First-principles data

formula	case	functional	remark	C 1s core-electron binding energy (CEBE) from the adsorbate-free substrate's vacuum level on a scale anchored to one measured line [eV]
α-cristobalite SiO2(101) with 4.9 single silanols per nm²	C atom (in C13H17HfO; bonded to H, 2 C and Hf; one of 8 alike) of the adsorbed product of the step O-H* + Hf(MeCp)2Me(OMe) → O-Hf(MeCp)2(OMe)* + CH4, coverage 0.61 per nm²	r²SCAN ΔSCF on r²SCAN+rVV10 geometries	its lab check passed, but had no case like this; the product may have lower forms	290.11